dissociative electron capture by gaseous GaFBr to give GaBr + F⁻ | r2SCAN-D4//ωB97X-D3(BJ) (remark: not checked against measurements) | 0 K thermochemical limit for the reaction 0.05 eV
amorphous ternary oxide containing indium and gallium in a mole ratio of 1 to 2, O atom (bonded to 2 In and 1 Ga at 1.81 to 2.06 Å), defect-free quenched configuration #2 | HSE06 on r2SCAN geometries (remark: such values missed their lab check; a learned potential made the glass) | ¹⁷O C_Q 5.44 MHz
hydroxylated rutile SnO2(110), with 4.7 terminal OH and 4.7 bridging OH per nm², after adsorbing 1.6 HCl per nm², cell area 1.29 nm² | r2SCAN+rVV10 (remark: from a provisional projection; sensitive to the slab's thickness) | ⟨ICOHP⟩ of H–O bonds, added H bound to 1 O -7.93 eV | ⟨ICOBI⟩(H–O), added H, CN_O = 1 0.59
rhombohedral AlF3, Sn substitutional on Al | r2SCAN meta-GGA | nearest-neighbour distance d_NN of Sn (neighbour: F), charge +1 1.96 Å | displacement of Sn from the lattice site in charge state +1 0.00 Å | nearest-neighbour distance d_NN of Sn (neighbour: F), charge 0 2.09 Å | displacement of Sn from the lattice site in charge state 0 0.02 Å | nearest-neighbour distance d_NN of Sn (neighbour: F), charge -1 2.22 Å | displacement of Sn from the lattice site in charge state -1 0.37 Å
Mo [Im-3m, no. 229], Mo-site S at the energy barrier top for 1/2[11-1] shear on (112) | r2SCAN meta-GGA (remark: not checked against measurements) | E_seg at the site nearest the fault plane, negative for binding -1.679 eV
reaction Ir(acac)* + H* → Ir* + Hacac* on Al/Ir-terminated IrAl(110), Hacac: acetylacetone (enol), acac: acetylacetonate | r2SCAN+rVV10//rev-vdW-DF2 (remark: the same calculation in rev-vdW-DF2 missed its lab check) | ΔE‡ from the separately adsorbed reactants 2.01 eV
the reaction CH3NC(CH3)O* → CH3C(O)NCH2* + H* on Ni(111) | harmonic transition-state theory on RPBE//rev-vdW-DF2 | log10 k_fwd (s⁻¹) at 200 °C 3.1 | log10 k_fwd (s⁻¹) at 300 °C 4.7 | log10 k_fwd (s⁻¹) at 400 °C 5.8 | common logarithm of the rate constant of the back reaction in s⁻¹ per site, at 300 °C and unit coverages 7.1
gas-phase reaction SiMe3Cl + HF → SiMe2FCl + CH4 | CCSD(T)//PBE0-D3(BJ) (remark: not checked against measurements; the barrier from the reactants' complex may be much higher) | ΔH^‡ at 298 K for one step, referenced to isolated reactants 146.6 kJ/mol
wurtzite Ga0.75Sc0.25N with 4.17% La on the cation sublattice, no applied stress, one quasirandom Ga34Sc12La2N48 supercell, single-domain homogeneous reversal by way of the h-BN-type structure | r2SCAN+rVV10 (remark: this method missed its lab check; real films switch at far lower fields) | intrinsic E_c from the steepest slope of the path (forward) 25.0 MV/cm | theoretical intrinsic coercivity from the steepest slope of the polarization-reversal path, backward 24.8 MV/cm
CH2C(C)CHCHC/ScSi(010) (Sc/Si-terminated, axis convention c < a < b) | rev-vdW-DF2 | q_Bader(ads) -3.40 e | Δφ on adsorption at 1.16 nm² per adsorbate 0.47 eV | highest harmonic vibrational frequency of the adsorbate 3107 1/cm
solid Co(C13H15)2 (C13H15 has SMILES CC(C)(C)[c-]1ccc2ccccc21), molecular solid crystallizing in P21/c, primitive cell containing 2 formula units | rev-vdW-DF2 (remark: this method missed its lab check on differences between like compounds; this functional's sublimation energies depend on the pseudopotentials) | static sublimation energy without vibrational contributions 140.7 kJ/mol | latent heat of sublimation at 298 K, estimated by subtracting 2RT from the static energy 135.8 kJ/mol | E(unrelaxed isolated molecule) − E(crystal per molecule) 143.1 kJ/mol | energy change on relaxing an isolated molecule from its crystal geometry -2.3 kJ/mol
monoclinic ZrO2(-111), hydroxylated (4.5 bridging OH per nm²), reaction Hf(OtBu)4 → Hf(OtBu)3* + OtBu* (Hf(OtBu)4 = tetrakis(tert-butoxo)hafnium), supercell area of 1.33 nm² | optB88-vdW//r2SCAN+rVV10 (remark: r2SCAN+rVV10 missed its lab check on barriers; a lower path may exist; crowded by its periodic images; includes a rearrangement of the surface; the saddle may be that of another motion) | E_a from the adsorbed state 1.05 eV
Zn0.67Mg0.33O in the wurtzite structure with 6.25% of its O atoms removed without charge compensation, no applied stress, one quasirandom Zn32Mg16O45 supercell, single-domain homogeneous reversal by way of the h-BN-type structure | r2SCAN meta-GGA (remark: the same calculation in r2SCAN+rVV10 missed its lab check; real films switch at far lower fields) | intrinsic E_c from the steepest slope of the path (forward) 13.3 MV/cm | theoretical intrinsic coercivity from the steepest slope of the polarization-reversal path, backward 13.3 MV/cm
gaseous ClO, name: chlorine monoxide | binary-encounter-Bethe (BEB) theory on Hartree-Fock orbitals with an ωB97M-V threshold | maximum total electron ionization cross section σ_max 4.21 Å²
aqueous-phase oxidative attack of H2O2 on the Ge–Ge bond of a GeHF2-GeH3 cluster representing germanium, 1 M etchant, +3 explicit H2O, multi-step oxidation | LC-ωPBE-D3(BJ)/SMD//B3LYP-D4 (remark: this method missed its lab check; the change with temperature is unreliable; ωB97M-V's barriers for Ge and SiGe are far above those from measured etch rates) | per-bond log10 TST rate (rate in s⁻¹) for 1 M etchant at T = 80 °C -9.5
dissociation of adsorbed CF3 into adsorbed CF2 and F on W(110) | rev-vdW-DF2 (remark: further bonds break past the saddle) | stretched F-C bond length in the TS geometry (bond breaking) 1.59 Å | magnitude of the TS imaginary frequency with the slab atoms held fixed 27 1/cm | net Bader charge of the adsorbate at the transition state -0.70 e | change in forward activation energy on including zero-point energy -0.01 eV
bixbyite In2O3 [Ia-3, no. 206], N substitutional on O | DD-RSH-CAM (remark: this method missed its lab check on levels) | photoluminescence linewidth at 300 K for recombination of a valence-band hole with the defect in charge state -1 0.61 eV
wurtzite Al0.75Sc0.25N with 8.33% B on the cation sublattice, film orientation (0001), -2% biaxial strain, Al32Sc12B4N48 simulation cell, one quasi-random structure | r2SCAN meta-GGA (remark: the same calculation in r2SCAN+rVV10 missed its lab check) | ε∞ (E ⊥ c) 4.86 | high-frequency dielectric constant parallel to the c axis 5.06
clean TiN (100) facet, reaction [C6H6N]* + Mo(PhEt)2 → [C6H6N]Mo(PhEt)* + PhEt (Mo(PhEt)2 = bis(ethylbenzene)molybdenum) at a full inhibitor layer of aniline (bound by aniline → C6H6N* + ½ H2; 4.5 per nm²), less one molecule per cell,, supercell area of 1.78 nm² | r2SCAN+rVV10 (remark: not checked against measurements; a structure isn't fully relaxed) | adsorbed-product state energy with respect to the isolated reactants 0.58 eV | reaction energy to the fully separated products, referenced to the separated reactants 1.21 eV
bare Cu(111) surface, reaction HfCp(NMe2)3 → C11H22HfN3* + H* (by C-H scission; HfCp(NMe2)3 = (cyclopentadienyl)tris(dimethylamido)hafnium) at a full inhibitor layer of CF3COOH (bound by CF3COOH → C2O2F3* + ½ H2; 6.1 per nm²), supercell area of 1.48 nm² | r2SCAN+rVV10 (remark: not checked against measurements; a higher saddle may lie on the way; a surface atom is drawn up, over an unknown barrier; an unconfirmed saddle; the adsorbed precursor is ionized, so this holds only at about one per cell; the inhibitors move aside, over an unknown barrier) | E_a from the adsorbed state 2.96 eV
amorphous gallium zinc oxide (2:1 Ga:Zn) with one O replaced by N, at the oxygen site whose three bonds to gallium measured 1.84, 1.86 and 1.89 Å before defect formation | HISS (remark: a learned potential made the glass; not checked against measurements, and a related check on crystals missed; one site in one model) | (+/−) charge transition level below the CBM 1.61 eV | (+/−) charge transition level above the VBM 2.19 eV
the gas-phase dissociative electron attachment e⁻ + ZnEt(SMe) → ZnEt⁻ + SMe | ωB97M-V//ωB97X-D3(BJ) (remark: not checked against measurements) | 0 K thermochemical limit for the reaction 2.55 eV
Ni2Al3 [P-3m1, no. 164], randomly distributed substitutional Al on Ni sites, 12.0 defects per 100 lattice sites, i.e. 30% of the Ni sublattice | DFT (PBEsol) (remark: many defects may have changed form on relaxing) | smallest nearest-neighbour separation between nickel atoms 2.62 Å | d_min(Ni–Al) 2.30 Å | smallest nearest-neighbour separation between aluminum atoms 2.48 Å
Rh2Si [Pnma], Rh-Si divacancy | RPBE + transition-state theory with r2SCAN vibrations (remark: the same calculation in r2SCAN missed its lab check on diffusion in compounds; a lower path may exist) | log10(D_defect,c / cm² s⁻¹) at 300 °C -12.4
bare Ru(0001) surface, HfCl4 adsorbed on a full inhibitor layer of aniline (bound by aniline → C6H6N* + ½ H2; 1.9 per nm²), supercell area of 1.57 nm² | transition-state theory on optB88-vdW//r2SCAN+rVV10 (remark: not checked against measurements; with estimated vibrations) | Arrhenius activation energy E_a,des for desorption of the intact molecule, T = 250 °C 2.74 eV | log10 k_des (k_des in s⁻¹) for desorption of the intact molecule at 150 °C -15.0 | log10 k_des (k_des in s⁻¹) for desorption of the intact molecule at 250 °C -8.8 | log10 k_des (k_des in s⁻¹) for desorption of the intact molecule at 350 °C -4.6
an isolated pair of neutral B and Rb atoms, lowest electronic state found, classical scattering by the repulsive part of the potential, by centre-of-mass energy | scalar-relativistic r2SCAN (remark: not checked against measurements) | MTCS at 100 eV 2.55 Å² | MTCS at 300 eV 1.35 Å² | MTCS at 1000 eV 0.582 Å² | MTCS at 3000 eV 0.236 Å²
a-InGaZnO (In:Ga:Zn = 5:1:3), In atom (bonded to 5 O; 3.74 Å from the defect) at interstitial H (charge -1; as a hydroxyl; nearest metals Zn at 2.7 Å, In at 2.8 Å, In at 2.8 Å, In at 2.8 Å and Zn at 2.9 Å) | HSE06 on r2SCAN geometries (remark: such values missed their lab check, which had only other elements; a learned potential made the glass; it may ionize in a larger cell; metals trap two of the electrons, and in HSE06 such forms are almost never as stable as charge +1; includes a lasting rearrangement of the glass) | quadrupole coupling constant C_Q of ¹¹⁵In 315 MHz
layer of adsorbed CN on silicon-terminated Mo3Si (110), A = 1.35 nm² | r2SCAN+rVV10//rev-vdW-DF2 (remark: not checked against measurements; the surface itself rearranges; at best metastable in rev-vdW-DF2) | average formation energy per adsorbate at a coverage of 11.8 nm⁻², relative to gas-phase CH4, NH3 and H2 3.19 eV | average formation energy per adsorbate at a coverage of 12.6 nm⁻², relative to gas-phase CH4, NH3 and H2 3.23 eV | average formation energy per adsorbate at a coverage of 14.8 nm⁻², relative to gas-phase CH4, NH3 and H2 3.51 eV
a-InGaZnO (In:Ga:Zn = 2:1:2), O atom (neighbours Ga at 1.91 Å (which has 5 O), Zn at 1.99 Å (4 O), In at 2.17 Å (5 O), In at 2.30 Å (6 O)), defect-free, melt-quenched sample 3, broadened by 1 eV, energy scale aligned to the experimental peak of ZnO | r2SCAN with half a core hole (remark: such values missed their lab check; a learned potential made the glass) | rising-edge energy at 0.25 Mb in the O K-edge absorption spectrum 532.29 eV | E_centroid (O K-edge XAS, 528–548 eV) 538.63 eV | oxygen K-edge absorption peak energy (1st of 2 peaks) 535.2 eV | E_peak (O K-edge XAS, 2nd of 2 peaks) 538.0 eV
gas-phase dissociation AlBr3(SMe2) → AlBr3 + Me2S | CCSD(T)//ωB97X-D3(BJ) (remark: not checked against measurements) | BDE(0 K) 1.24 eV
rutile NbO2 [P42/mnm], r2SCAN structure | PBEsol + Boltzmann transport with a constant mean free path (remark: not checked against measurements; the lattice has imaginary phonons at 295 K in one or more functionals) | Δρ_⊥/ρ_0 (orbital, averaged over three axes, Bλ = 100 T·nm) 0.18 % | Δρ_⊥/ρ_0 (orbital, averaged over three axes, Bλ = 1000 T·nm) 9.9 % | ordinary (orbital) longitudinal magnetoresistance averaged over three axes at a field–mean-free-path product of 100 T nm 0.12 % | ordinary (orbital) longitudinal magnetoresistance averaged over three axes at a field–mean-free-path product of 1000 T nm 6.0 %
V2GaC MAX phase, single-crystalline, (11-20) top surface, in-plane current with I ⟂ [1-100], specularity parameter p = 0 at all surfaces | r2SCAN + a Boltzmann size-effect model (remark: not checked against measurements; its bulk resistivity comes from a calculation that missed its lab check) | resistivity at 295 K for a film thickness of 5 nm 63.6 μΩ cm | resistivity at 295 K for a film thickness of 10 nm 52.8 μΩ cm | resistivity at 295 K for a film thickness of 20 nm 47.3 μΩ cm